With r²SCAN, we obtain for NaEuTl2 (Fm-3m) a spectral reflectance R(λ) at 450 nm of 59 %, a spectral reflectance R(λ) at 550 nm of 71 %, a spectral reflectance R(λ) at 633 nm of 75 % and a spectral reflectance R(λ) at 650 nm of 76 %.